Ga3 Mg2 Ru1 (Cmcm); DFT-r2SCAN; field gradient Vzz (Mg): 0.21 ×10²¹ V/m²; field gradient's asymmetry (Mg): 0.53; quadrupole coupling size (Mg): 1.03 MHz; highest NQR line (Mg): 0.295 MHz
Ca1 Pt2 Si2 (I4/mmm); DFT-r2SCAN; reflectance (450 nm): 65 %; reflectance (550 nm): 68 %; reflectance (633 nm): 69 %; reflectance (650 nm): 69 %